Simulation summary

* In₄CuAg(100) slab (I422), 13.7 Å thick layer: PBE+D3(BJ) work function 3.90 eV
* CsCl-type HgLa(110) slab, 11.1 Å thick layer: r2SCAN work function 3.00 eV
* CrAu4 (I4/m), (110) surface, 9.2 Å film: PBE work function 5.00 eV
* SnTiS₂Se₂ (C2/m), nanosheet, 1L: PBE+rVV10L work function 5.86 eV
* VHfGe, slab cut parallel to the (001) plane, ≈7-Å-thick layer with the outermost Ge substituted by Ga, indices in the ordered crystal's lattice basis: PBEsol work function 3.69 eV
* NiCuAl2 (P4/mmm), (110) surface, 4.1 Å film: LDA work function 4.84 eV
* calcium magnesium silicide (CaMgSi) (P6̄m2), (112̄0) surface plane, 11.4 Å thick layer: PBEsol work function 3.83 eV
* CrB-type NiZr(001) slab, 4.0 Å thick layer: PBE work function 3.92 eV
* C14 SrMg2 (P63/mmc), (10-10) surface, 5.6 Å film: PBE work function 2.71 eV
* TaSi (P63/mmc), (0001) surface, 9.8 Å film: PBE work function 4.69 eV
* HfTeS₂ (P2₁/m), nanosheet, 1L: r2SCAN+rVV10 work function 4.77 eV
* TiTa2Si6 (C222), (001) surface, 19.7 Å film: vdW-DF2 work function 4.05 eV
* AlPt, slab cut parallel to the (001) plane, approximately 7 Å thick, with Ni on the outermost Al sites: PBEsol work function 5.14 eV
* PdYGe(110) slab (F4̄3m), 9.1 Å thick layer: PBEsol work function 3.32 eV
* Al₂Ti₄CN(101̄0) slab (P3̄m1), 13.1 Å thick layer: PBEsol work function 3.24 eV
* ZnNa₆Ge₂(010) slab (C2/m), 10.4 Å thick layer: PBEsol+D3(BJ) (remark: doubtful) work function 3.13 eV